DFT results

[SevenNet-l3i5 (machine-learned potential)] ordered SrAl0.5Ga0.5Ge (Pmm2, orthorhombic): mixing energy relative to SrAlGe and SrGaGe in the P-6m2 structure = -1.158 meV per atom